Simulation summary

formula	case	functional	remark	adsorption energy (negative if bound) [eV]
octafluorocyclobutane adsorbed on bare NiAl(110)	coverage 1.08 per nm², intact	vdW-DF2	the same calculation in r2SCAN+rVV10 missed its lab check	-0.30